At the r2SCANh level, Au4PbGe [I-4m2, #119] (remark: doubtful: it includes the strain energy of another functional's geometry) shows an energy of mixing from Au2Pb and Au2Ge in the Fd-3m structure of -8.739 meV/atom.